Simulation summary

When the AlH(CH3)2···GeH2 reactant complex on the gas-phase insertion pathway to AlH(GeH2CH3)(CH3) (singlet spin state) is calculated with r²SCAN-D4//ωB97X-D3(BJ) (remark: not checked against measurements), the H − H(separated reactants) at 298 K is -186.5 kJ mol⁻¹.